With PBE0@PBE, we obtain for ordered MoSe0.25Te1.75 (No. 156) a theoretical minimum direct band gap of 1.810 eV.

With HSE06@PBE, we obtain for yttrium niobate (No. 13) (+1% biaxial strain in the (010) plane) a theoretical minimum direct band gap of 5.768 eV. In the lab, unstrained YNbO4 (C2/c) shows a band gap of 4.1 eV.

Calculations on Tl2Ge2Cl3Br3 (No. 115) with HSE06@PBE yield a theoretical minimum direct band gap of 0.693 eV.

With HSE03, we obtain for ZnMgSi2O6 (No. 146) a theoretical minimum direct band gap of 6.098 eV.